Simulation summary

| Crystal | Space group | System | Functional | Remark | Result |
|---|---|---|---|---|---|
| bare ruthenium(0001) | - | reaction [C4H8O3P]H* + RuO4 → [C4H8O3P]ORuO2(OH)* at a full inhibitor layer of butylphosphonic acid (bound by BuPO3H2 → PC4H10O3* + ½ H2; 5.7 per nm²), 1.57 nm² cell | r2SCAN+rVV10 | the reference layer relaxed to a lower form | d_TS(H–O), reacting atoms 1.06 Å; d_TS(C–O), reacting atoms 2.67 Å; d_TS(C–H), reacting atoms 1.58 Å |
| otherwise clean silicon(001)-2×1 with one germanium atom in the nearest like top site not bonded to the site | - | reaction SiH2* → SiH* + H* (decomposition of an adsorbed fragment; the group's H moves to a surface Si atom that is two bonds from its site) bridging the two atoms of one dimer (Si and Si), 2.36 nm² cell | transition-state theory on RPBE//r2SCAN+rVV10 | r2SCAN+rVV10 missed its lab check on barriers; the path was followed in a higher electronic state | log10 of the rate coefficient for crossing the barrier, in s⁻¹, at 400 °C 5.7; log10 of the rate coefficient for crossing the barrier, in s⁻¹, at 600 °C 7.4; log10 of the rate coefficient for crossing the barrier, in s⁻¹, at 800 °C 8.5; log10 of the rate coefficient for crossing the barrier, in s⁻¹, at 1000 °C 9.2 |
| bare molybdenum(110) | - | trimethylindium adsorbed on a full inhibitor layer of butanethiol (bound by BuSH → C4H9S* + ½ H2; 5.9 per nm²), 1.54 nm² cell | optB88-vdW//r2SCAN+rVV10 | not checked against measurements | molecular adsorption energy (negative if bound) -0.55 eV |
| amorphous HfO2 surface with OH at an areal density of 6.7 nm⁻² | - | N atom (in C8H25HfN4; bonded to 2 C and Hf, and to Hf of the surface) of reacted Hf(NMe2)4 (turned into C8H25HfN4 (with H from the slab, on Hf and O)), coverage 0.84 per nm² | r2SCAN+rVV10 | one small patch, and a learned potential made the glass; other products may be lower | N-C bond length (min) 1.47 Å; longest N–C bond length 1.48 Å; d(N–Hf) 2.22 Å; distance from adsorbate N to the bonded surface Hf atom 2.42 Å; z coordinate relative to the highest non-hydrogen atom of the slab without adsorbate -0.8 Å |
| a-InGaZnO4 (low density, 4.75 g/cc) | - | O atom (bonded to 2 In, 1 Ga and 1 Zn; 3.05 Å from the defect) at an O vacancy holding one H (charge -1; as H on metal; the missing O was bonded to 2 In and 1 Ga; nearest metals Ga at 1.7 Å, In at 2.6 Å, Ga at 3.2 Å, Zn at 3.3 Å and In at 3.5 Å) | DFT (r2SCAN) | such values missed their lab check; a learned potential made the glass; it may ionize in a larger cell; metals trap two of the electrons, and in HSE06 such forms are almost never as stable as charge +1 | ¹⁷O quadrupole coupling constant (C_Q) -1.83 MHz; η_Q 0.60 |
| CH2CCHCCH* dissociation into CH2CCHC* and CH* on the Al-terminated θ-CuAl2(001) surface | - | - | optB88-vdW//rev-vdW-DF2 | the same calculation in rev-vdW-DF2 missed its lab check | reaction barrier measured from the adsorbed reactant 1.16 eV; transition-state energy relative to the gas-phase reactant -2.34 eV |
| amorphous SiO2 slab terminated with OH at an areal density of 4.1 nm⁻² | - | etch step (*O)2SiCl2 + HF(g) → (*O)SiCl2F + *OH (HF breaking the Si-O back bond; once the site has reacted with 1 HCl), at the Si that starts bonded to O at 1.60, O at 1.61, Cl at 2.02 and Cl at 2.04 Å, whose 1.61 Å bond breaks, 1.45 nm² cell | transition-state theory on HSE06-D3(BJ)//r2SCAN+rVV10 with a CCSD(T) cluster correction | r2SCAN+rVV10 missed its lab check on barriers; one patch of a glass that a learned potential made; one site of one small amorphous model; the surface is metastable, as it has a lower form | log10(r/s⁻¹) for barrier crossing per vacant site from the gas at 1 Torr and 25 °C -14.9; log10(r/s⁻¹) for barrier crossing per vacant site from the gas at 1 Torr and 250 °C -7.5; log10(r/s⁻¹) for barrier crossing per vacant site from the gas at 1 Torr and 600 °C -3.6; log10 of the rate constant in s⁻¹ for reaction from the adsorbed state at 25 °C -14.6; log10 of the rate constant in s⁻¹ for reaction from the adsorbed state at 250 °C -3.2; log10 of the rate constant in s⁻¹ for reaction from the adsorbed state at 600 °C 2.9 |
| NH2/NH-terminated β-Si3N4(0001) (6.0 NH2 nm⁻², 6.0 NH nm⁻²) | - | band of the N-N stretch of NH2 bonded to N (mixed with the skeletal bend at Mo bonded to four F and two N; one mode per cell) at the reacting site after the step N-MoF5* + N2H4 → N-MoF4(NHNH2)* + HF (earlier: MoF6 binds at N-H and loses F as HF; one surface proton had also moved), 1.5 nm² cell | rev-vdW-DF2 | not checked against measurements; the product may have lower forms | integrated IR absorption intensity per cell, polarised along the surface normal 0.1 km/mol |
| gaseous OsCp | - | name: (cyclopentadienyl)osmium | PBE0-D3(BJ)//ωB97X-D3(BJ) | not checked against measurements; a structure keeps a stray imaginary mode; a ground state's spin is unsure | adiabatic electron affinity (EA_a) 0.74 eV |
| a 2-atom Ta cluster on bare GaAs(110) | - | lowest form found, including any reaction with the surface | r2SCAN+rVV10 | may include a change of the surface itself; it reacts with the surface, and a lower structure may well be missing | smallest Ta-Ta separation within the cluster 2.92 Å; minimum distance to surface As atoms 2.50 Å; Bader charge transfer from the cluster to the support (positive when the cluster loses electrons) 2.43 e; μ_spin(cluster), Hirshfeld 0.0 μ_B; E_adh, frozen free-cluster reference (positive = bound) 10.25 eV |
| rhombohedral yttrium oxyfluoride | R-3m | Mo at the Y position (Mo_Y), with the pure elements as reservoirs | r2SCAN with HSE06 band edges | not checked against measurements | midgap formation energy 6.48 eV; preferred defect charge q with the electron chemical potential at mid-gap 1 e |
| gas-phase dissociative electron attachment e⁻ + BMe(OH)2 → BMe(OH)⁻ + OH | - | - | PBE0-D3(BJ)//ωB97X-D3(BJ) | not checked against measurements | 0 K thermochemical limit for the reaction 6.14 eV |